Simulation summary

compound  space group  functional  remark  result
NaCuTiS3  Pnma  HSE06 + SOC  -  intrinsic thermopower at 600 K with a scattering rate proportional to the density of states 448 μV K⁻¹; intrinsic thermopower at 900 K with a scattering rate proportional to the density of states 276 μV K⁻¹
InBiSe2  C2/m  r2SCAN + SOC  The undoped crystal's own electrons and holes change the coefficient by 10 μV/K or more up to 10²⁰ per cm³ at 300 K, up to 10²⁰ at 600 K and up to 10²⁰ at 900 K, and the second set's often at heavier doping and lower temperature too. Those values hang on the overlap, and on giving electrons and holes the same relaxation time. r2SCAN can close a real gap. HSE06 gives these bands no gap  intrinsic thermopower at room temperature with a scattering rate proportional to the density of states -17 μV K⁻¹; intrinsic thermopower at 600 K with a scattering rate proportional to the density of states -25 μV K⁻¹; intrinsic thermopower at 900 K with a scattering rate proportional to the density of states -22 μV K⁻¹
TiLaAsO2  Cmcm  HSE06 + SOC  -  intrinsic thermopower at room temperature with a scattering rate proportional to the density of states -23 μV K⁻¹; intrinsic thermopower at 600 K with a scattering rate proportional to the density of states 27 μV K⁻¹; intrinsic thermopower at 900 K with a scattering rate proportional to the density of states 49 μV K⁻¹
Pd2GeO6  C2/m  r2SCAN + SOC  -  intrinsic thermopower at 900 K with a scattering rate proportional to the density of states -809 μV K⁻¹
Mg4HgS5  R3m  r2SCAN + SOC  -  intrinsic thermopower at 900 K with a scattering rate proportional to the density of states -907 μV K⁻¹
Bi2Mg2Ca  P-3m1  r2SCAN + SOC  The undoped crystal's own electrons and holes change the coefficient by 10 μV/K or more up to 10¹⁸ per cm³ at 600 K and up to 10¹⁹ at 900 K, and the second set's often at heavier doping and lower temperature too. Those values hang on the gap, and on giving electrons and holes the same relaxation time. r2SCAN usually makes a gap too narrow. HSE06 gives these bands a gap of 0.51 eV  intrinsic thermopower at room temperature with a scattering rate proportional to the density of states 734 μV K⁻¹; intrinsic thermopower at 600 K with a scattering rate proportional to the density of states 345 μV K⁻¹; intrinsic thermopower at 900 K with a scattering rate proportional to the density of states 226 μV K⁻¹
In3ZnAsTe4  P1  HSE06 + SOC  -  intrinsic thermopower at 600 K with a scattering rate proportional to the density of states -999 μV K⁻¹; intrinsic thermopower at 900 K with a scattering rate proportional to the density of states -665 μV K⁻¹
MgGa2SnAs4  I-42m  r2SCAN + SOC  The undoped crystal's own electrons and holes change the coefficient by 10 μV/K or more up to 10¹⁸ per cm³ at 900 K, and the second set's often at heavier doping and lower temperature too. Those values hang on the gap, and on giving electrons and holes the same relaxation time. r2SCAN usually makes a gap too narrow. HSE06 gives these bands a gap of 1.10 eV  intrinsic thermopower at 600 K with a scattering rate proportional to the density of states -612 μV K⁻¹; intrinsic thermopower at 900 K with a scattering rate proportional to the density of states -397 μV K⁻¹
ScBi3S6  P2_1/m  HSE06 + SOC  -  intrinsic thermopower at 600 K with a scattering rate proportional to the density of states -479 μV K⁻¹; intrinsic thermopower at 900 K with a scattering rate proportional to the density of states -324 μV K⁻¹
Cu3CsO2  P-3m1  r2SCAN + SOC  -  intrinsic thermopower at 900 K with a scattering rate proportional to the density of states -353 μV K⁻¹
ordered Hg0.5Zn0.5Te  Cm  r2SCAN + SOC  The undoped crystal's own electrons and holes change the coefficient by 10 μV/K or more up to 10¹⁸ per cm³ at 600 K and up to 10¹⁹ at 900 K, and the second set's often at heavier doping and lower temperature too. Those values, of which some even have their sign reversed, hang on the gap, and on giving electrons and holes the same relaxation time. r2SCAN usually makes a gap too narrow. HSE06 gives these bands a gap of 0.72 eV  intrinsic thermopower at room temperature with a scattering rate proportional to the density of states -523 μV K⁻¹; intrinsic thermopower at 600 K with a scattering rate proportional to the density of states -252 μV K⁻¹; intrinsic thermopower at 900 K with a scattering rate proportional to the density of states -167 μV K⁻¹
MoCu2O4  Fddd  r2SCAN + SOC  -  intrinsic thermopower at 900 K with a scattering rate proportional to the density of states 786 μV K⁻¹
ThOSe  P4/nmm  HSE06 + SOC  -  intrinsic thermopower at 900 K with a scattering rate proportional to the density of states -256 μV K⁻¹
Ca5As3F  I4/mcm  r2SCAN + SOC  -  intrinsic thermopower at 600 K with a scattering rate proportional to the density of states 658 μV K⁻¹; intrinsic thermopower at 900 K with a scattering rate proportional to the density of states 410 μV K⁻¹
SnZnP14  Pnma  r2SCAN + SOC  The undoped crystal's own electrons and holes change the coefficient by 10 μV/K or more up to 10¹⁸ per cm³ at 900 K, and the second set's often at heavier doping and lower temperature too. Those values hang on the gap, and on giving electrons and holes the same relaxation time. r2SCAN usually makes a gap too narrow. In the DFT code and without spin-orbit coupling, HSE06 gives these bands a gap of 1.88 eV  intrinsic thermopower at 900 K with a scattering rate proportional to the density of states -383 μV K⁻¹
CrAg6SiO8  I4_1/amd  HSE06 + SOC  -  intrinsic thermopower at 600 K with a scattering rate proportional to the density of states -532 μV K⁻¹; intrinsic thermopower at 900 K with a scattering rate proportional to the density of states -390 μV K⁻¹